According to r2SCAN meta-GGA, an O atom (bonded to 2 In and 1 Zn; 2.98 Å from the defect) at interstitial H (charge +1; as a hydroxyl; nearest metals Zn at 2.4 Å, Zn at 2.4 Å, In at 2.7 Å, In at 2.7 Å and In at 2.7 Å) in low-density non-crystalline InGaZnO$_{4}$ (mass density 5.24 g/cm³) (remark: such values missed their lab check; a learned potential made the glass) has a C_Q (e²qQ/h) of ¹⁷O of 5.16 MHz and an EFG tensor asymmetry of 0.40.